Calculated properties

crystal; case; method; remark; result
one Si atom on freestanding h-BN monolayer with a 4-atom nanopore (one B and its 3 nearest neighbours missing); -; RPBE-D3(0) on r²SCAN+rVV10 geometries; "r2SCAN+rVV10 missed the one such barrier measured; bonds of the sheet break open; partly strain, at r2SCAN+rVV10's lattice constant"; "saddle-point energy for passage through the sheet relative to the isolated atom -0.89 eV; transmission transition-state energy referenced to the adsorbed atom on the undefected layer -0.23 eV"
rutile GeO2; defect pair of Sb incorporated on the Ge sublattice and Si incorporated on the Ge sublattice, charge +1, C2v symmetry, atom: the defect's Si, with 6 O as neighbours; PBEsol at r²SCAN's lattice; -; Einstein wavenumber ν̃_E in the stiffest direction with the remaining atoms held fixed 590 cm⁻¹
Mo(110) covered by half a monolayer of O in 3-fold hollow sites with (2×1) periodicity; "band of the rock of CH3 bonded to N (the highest in wavenumber of 4 such; one mode per cell) at the reacting site after the step SiMe3(NMe2) → SiMe3* + NMe2*, cell area 1.1 nm²"; DFT (PBEsol); "not checked against measurements; the product may have lower forms"; absolute IR intensity A per cell (E-field perpendicular to the surface) 1.6 km/mol
surface reaction Rh(acac)(CO)2* → Rh(CH3C(O)CHC(CH2)O)(CO)2* + H* on the Rh(211) surface carrying 4.5 preadsorbed Si per square nanometre; 1.78 nm² cell, acac: acetylacetonate; harmonic transition-state theory on RPBE//rev-vdW-DF2; may be too fast, as any rise to the separated fragments isn't counted; "log10 kf(200 °C) in s⁻¹ 5.5; log10 kf(300 °C) in s⁻¹ 6.8; log10 kf(400 °C) in s⁻¹ 7.7; log10 of the reactive sticking probability at 300 °C -6.4"